Simulation summary

## orthorhombic KIn2 (Imma, #74)
isotropic Eliashberg theory in PBEsol results
superconducting temperature by isotropic Eliashberg theory: 2.9 K

## rhombohedral ordered Ba0.5Sr0.5Se0.5S0.5 (R3m, #160)
HSE results
calculated least direct gap: 3.39 eV
density: 4.38 g/cm³
energy above competing phases: 29 meV/atom

## orthorhombic BaTaNbO6 (Pmc2_1, #26)
r²SCAN results
volume: 13.9 Å³ per atom

## hexagonal La3PtIn5 (P-62m, #189), pair: In Pt
PET-MAD, in a cluster expansion on structures that the potential relaxed and DFT didn't results
remark: not scaled to DFT
ordering energy by a learned potential's cluster expansion, scaled to DFT: 77 meV per atom

## orthorhombic ordered Ta1.5Nb0.5N3 (Cmm2, #35)
r²SCAN results
highest vibration at Γ, without the longitudinal shift: 779 cm⁻¹
lowest optical vibration: 136 cm⁻¹
root-mean-square frequency of the vibrations: 468 cm⁻¹

## tetragonal ZrCuGe (I4/mmm, #139)
GGA-PBEsol results
resistivity at 300 K of a square wire 8 nm wide: 30.8 μΩ cm

## tetragonal magnesium imide (MgNH) (P4/nmm, #129)
rev-vdW-DF2 results
density: 1.94 g/cm³
energy above competing phases: 20 meV/atom

## tetragonal Ag3GaTe2I2 (P-4m2, #115)
r2SCAN+rVV10 results
net moment: 0.00 μB per atom

## trigonal ScSeCl (P3m1, #156)
rev-vdW-DF2 results
net moment: 0.00 μB per atom

## Cs3K2ThP3 (P-1)
HSE results
calculated band gap: 1.84 eV

## orthorhombic TlIn3I2Br2 (Pmm2, #25)
HSE results
calculated least direct gap: 1.76 eV

## LaCu2In (Fm-3m)
anisotropic Eliashberg theory in PBEsol results
superconducting temperature by anisotropic Eliashberg theory: 0.6 K